When MnSn2 (I4/mcm, No. 140) is calculated with r²SCAN, the highest phonon frequency ω_max is 224 cm-1, the phonon band centre is 116 cm-1, the first-moment Debye temperature is 223 K, the largest frequency gap in the phonon band structure is 0 cm-1, the vibrational zero-point energy is 21.6 meV per atom and the specific isochoric heat capacity cv at T = 298 K is 0.248 J g⁻¹ K⁻¹.
We ran r²SCAN on Sm3Ga5O12 garnet and found that its highest phonon frequency ω_max is 729 cm-1, its phonon band centre is 355 cm-1, its first-moment Debye temperature is 680 K, its largest frequency gap in the phonon band structure is 11 cm-1, its vibrational zero-point energy is 66.0 meV per atom and its specific isochoric heat capacity cv at T = 298 K is 0.387 J g⁻¹ K⁻¹. As measured, it has a Debye temperature of 510.5 K (garnet, cubic, 293 K, from elastic constants, Hill average of single-crystal constants, ultrasonic pulse).
When LiSrPO4 (P61, No. 169) is calculated with r²SCAN, the highest phonon frequency ω_max is 1115 cm-1, the zone-center wavenumber νLO of the highest longitudinal mode is 1115 cm-1, the phonon band centre is 455 cm-1, the first-moment Debye temperature is 873 K, the largest frequency gap in the phonon band structure is 295 cm-1 and the vibrational zero-point energy is 84.6 meV per atom.
We ran r²SCAN+U+rVV10 on rokühnite (FeCl2·2H2O) (remark: has imaginary modes) and found that its highest phonon frequency ω_max is 3644 cm-1 and its zone-center wavenumber νLO of the highest longitudinal mode is 3644 cm-1.